First-principles data

Rb2LiMnBr6 (P-3m1, trigonal) / r²SCAN+U+rVV10 / Js 0.16 T / spin polarization P at the Fermi energy 100 %
NaBaFeAmO6 (F-43m) / r²SCAN+U / Js 0.69 T
Ti9Co2Ru18B8 (P4/mbm, tetragonal) / r²SCAN / Js 0.17 T / spin polarization P at the Fermi energy 1 %
Cs2MnTaS4 (Fddd, orthorhombic) / r²SCAN+rVV10 / Js 0.19 T
Ba2Cu3RhF12 (R-3m, rhombohedral) / r²SCAN / Js 0.089 T / spin polarization P at the Fermi energy -100 %
Cr3Am(BO3)4 (C2, monoclinic) / r²SCAN+U / Js 0.89 T
Sr10Ca (C2/m) / r²SCAN / Js 0.041 T / spin polarization P at the Fermi energy -7 %
MgCrV(PO4)2F2 (P1) / r²SCAN+U / Js 0.34 T
La6AuIn2 (P-62m) / r²SCAN / Js 0.038 T / spin polarization P at the Fermi energy -2 %
Cr2ZrS4 (C2/m, monoclinic) / r²SCAN / Js 0.64 T / spin polarization P at the Fermi energy 52 %
Cs2CuPu3O12 (P-1) / r²SCAN+U / Js 0.19 T
Rb3Ce3CdS8 (R-3m) / r²SCAN+rVV10 / Js 0.026 T / spin polarization P at the Fermi energy 100 %
Ba2Fe(HP2O7)(P2O7) (P1, triclinic) / r²SCAN+U / Js 0.21 T
FeCr2Ti3(PO4)6 (P1, triclinic) / r²SCAN+U / Js 0.31 T
V2MnCo3Ga2 (Pn-3m, cubic) / r²SCAN / Js 0.25 T / spin polarization P at the Fermi energy 100 %
BaSr2F8 (Immm) / r²SCAN / Js 0.14 T / spin polarization P at the Fermi energy -100 %
CaNi4Zn (P-6m2, hexagonal) / r²SCAN / Js 0.16 T / spin polarization P at the Fermi energy -62 %
TaVNi (Imma, orthorhombic) / r²SCAN / Js 0.23 T / spin polarization P at the Fermi energy -7 %
Ba4AuIn2 (I4/mmm, tetragonal) / r²SCAN / Js 0.027 T / spin polarization P at the Fermi energy 2 %
La2Ru3Al (P63/mmc) / r²SCAN / Js 0.20 T / spin polarization P at the Fermi energy -12 %
CrNi6Au (P4/mmm) / r²SCAN / Js 0.32 T / spin polarization P at the Fermi energy -38 %
Ni5SbP (P4/mmm) / r²SCAN / Js 0.048 T / spin polarization P at the Fermi energy 5 %
Y3ScZn2 (P4/mmm, tetragonal) / r²SCAN / Js 0.18 T / spin polarization P at the Fermi energy 39 %
Sr2FeReO6 (C2/m) / r²SCAN+U / Js 0.28 T / spin polarization P at the Fermi energy -100 % [observed: Sr2FeReO6 (double perovskite, I4/m): saturation moment per atom 0.27 μB]